1. uncovered (0001) face of ruthenium, band of the antisymmetric C-H stretch of CH3 bonded to N (2 modes per cell) at the reacting site after the step NMe2* → MeN=CH2* + H* (earlier: NMe2 is adsorbed alone), 1.0 nm² per periodic cell: DFT (PBEsol) (remark: not checked against measurements; the product may have lower forms) I_IR per cell (E ⊥ surface) 18 km/mol
2. uncovered (111) face of iridium, band of the in-plane vibration of H bonded to three Ir (the lower in wavenumber of 2 such; one mode per cell) at the reacting site before the step F* + H* → HF (earlier: HF dissociates at a bond to H), 1.0 nm² per periodic cell: rev-vdW-DF2 (remark: not checked against measurements) I_IR per cell (E ⊥ surface) 0.0 km/mol
3. amorphous SiO2 surface with 4.1 OH groups per nm², band of the Si-O stretch of O bonded to Hf and Si (mixed with the Si-O stretch of OH bonded to Si; the higher in wavenumber of 2 such; one mode per cell) at the reacting site after the step O-H* + (O)2Hf(C5H5)(NMe2)* → (O)3Hf(C5H5)* + HNMe2 (earlier: HfCp(NMe2)3 binds at O-H and loses NMe2 as HNMe2, then the grafted group loses NMe2 as HNMe2 to another O-H), 1.5 nm² per periodic cell: DFT (PBEsol) (remark: not checked against measurements; one small patch, and a learned potential made the glass; the product may have lower forms; rough, from few k-points) absolute IR intensity A per cell (E ∥ surface, both directions summed) 86 km/mol
4. Si(110) surface with all other sites capped by H, band of the symmetric Ge-H stretch of GeH3 bonded to Si (mixed with the symmetric Ge-H stretch of GeH3 bonded to Ge; one mode per cell) at the reacting site after the step Ge2H6(g) → GeH3* + GeH3* (at two bonded surface atoms (bare Si and bare Ge)), 1.3 nm² per periodic cell: r2SCAN+rVV10 (remark: not checked against measurements; the product may have lower forms) I_IR per cell (E ⊥ surface) 5.0 km/mol
5. uncovered (110) face of molybdenum, band of the B-F stretch of F bonded to B and Mo (one mode per cell) at the reacting site before the step F* + BF2* → BF3 (earlier: BF3 dissociates at its bond to F), 1.1 nm² per periodic cell: r2SCAN+rVV10 (remark: not checked against measurements) I_IR per cell (E ⊥ surface) 37 km/mol
6. clean Si0.75Ge0.25(001)-2×1 slab, band of the symmetric As-H stretch of AsH2 bonded to Si (one mode per cell) at the reacting site after the step AsH3(g) → AsH2* + H* (at the two atoms of one dimer (bare Si and bare Si)), 2.4 nm² per periodic cell: r2SCAN+rVV10 (remark: not checked against measurements; the product may have lower forms) I_IR per cell (E ⊥ surface) 0.3 km/mol
7. amorphous InGaZnO4 surface with 6.9 OH groups per nm², band of the O-H stretch of hydrogen-bonded OH bonded to two Zn (one mode per cell) at the reacting site before the step O-H* + O-SiH2(NHtBu)* → (O)2SiH2* + tBuNH2 (earlier: SiH2(NHtBu)2 binds at O-H and loses NHtBu as tBuNH2), 1.2 nm² per periodic cell: r2SCAN+rVV10 (remark: not checked against measurements; one small patch, and a learned potential made the glass) I_IR per cell (E ⊥ surface) 19 km/mol
8. hydrogen-terminated germanium (100)-(2×1) with one hydrogen atom at each end of every dimer, band of the antisymmetric Hf-N stretch of N bonded to two C and Hf (mixed with the N-C stretch of CH2 bonded to C and N; one mode per cell) at the reacting site after the step Ge-H* + Hf(NEtMe)4 → Ge-Hf(NEtMe)3* + HNEtMe, 1.3 nm² per periodic cell: rev-vdW-DF2 (remark: not checked against measurements; the product may have lower forms) I_IR per cell (E ⊥ surface) 0.1 km/mol
9. β-Si3N4(10-10) with 4.5 NH2 and 4.5 NH per nm², band of the antisymmetric N-C stretch of CH3 bonded to N (3 modes per cell) at the reacting site after the step N-H* + Hf(NMe2)4 → N-Hf(NMe2)3* + HNMe2, 1.3 nm² cell: DFT (PBEsol) (remark: not checked against measurements; the product may have lower forms; rough, from few k-points) absolute IR intensity A per cell (E ∥ surface, both directions summed) 120 km/mol
10. bare InAs(110), band of the In-N stretch of N bonded to two C and In (mixed with the skeletal bend at N bonded to two C and In; one mode per cell) at the reacting site after the step SiMe3(NMe2) → SiMe3* + NMe2*, 1.6 nm² cell: DFT (PBEsol) (remark: not checked against measurements; the product may have lower forms) I_IR per cell (E ⊥ surface) 1.8 km/mol
11. otherwise H-covered Si0.5Ge0.5(001)-2×1, band of the antisymmetric Ge-H stretch of GeH3 bonded to Si (4 modes per cell) at the reacting site after the step Ge2H6(g) → GeH3* + GeH3* (at the two atoms of one dimer (bare Si and bare Si)), 2.5 nm² cell: rev-vdW-DF2 (remark: not checked against measurements; the product may have lower forms) I_IR per cell (E ⊥ surface) 19 km/mol
12. hydroxylated monoclinic HfO2(-111) slab carrying 2.3 bridging and 2.3 terminal OH groups per square nanometer, band of the Hf-O stretch of OH bonded to two Hf (one mode per cell) at the reacting site before the step O-MoF5* + H2O → O-MoF4(OH)* + HF (earlier: MoF6 binds at O-H and loses F as HF), 1.3 nm² per periodic cell: DFT (PBEsol) (remark: not checked against measurements; other bonds also changed, which the equation doesn't show; less sure, as it couples to atoms that were held; rough, from few k-points) absolute IR intensity A per cell (E ∥ surface, both directions summed) 31 km/mol
13. uncovered (110) face of tungsten, band of the antisymmetric deformation of CH3 bonded to Si (2 modes per cell) at the reacting site after the step SiMe3(NMe2) → SiMe3* + NMe2*, 1.1 nm² per periodic cell: r2SCAN+rVV10 (remark: not checked against measurements; the product may have lower forms) I_IR per cell (E ⊥ surface) 0.3 km/mol
14. hydroxylated α-Al2O3(0001) (15.3 bridging OH/nm²), band of the antisymmetric C-H stretch of CH3 bonded to N (the higher in wavenumber of 2 such; 2 modes per cell) at the reacting site before the step O-H* + O-SiMe2(NMe2)* → (O)2SiMe2* + HNMe2 (earlier: SiMe2(NMe2)2 binds at O-H and loses NMe2 as HNMe2), 1.4 nm² per periodic cell: rev-vdW-DF2 (remark: not checked against measurements) I_IR per cell (E ⊥ surface) 6.5 km/mol
15. uncovered (111) face of rhodium, band of the rock of CH3 bonded to N (the highest in wavenumber of 3 such; one mode per cell) at the reacting site before the step NMe2* + H* → HNMe2 (earlier: HNMe2 dissociates at a bond to H), 1.0 nm² per periodic cell: DFT (PBEsol) (remark: not checked against measurements) I_IR per cell (E ⊥ surface) 0.7 km/mol
16. (110) surface of GaAs with one OH group bonded to each outermost gallium and one hydrogen atom to each outermost arsenic, band of the rock of CH3 bonded to Si (mixed with the antisymmetric Si-C stretch of CH3 bonded to Si; the 2nd highest in wavenumber of 3 such; 2 modes per cell) at the reacting site after the step O-H* + SiMe3(NMe2) → O-SiMe3* + HNMe2, 1.4 nm² per periodic cell: DFT (PBEsol) (remark: not checked against measurements; the product may have lower forms) I_IR per cell (E ⊥ surface) 0.1 km/mol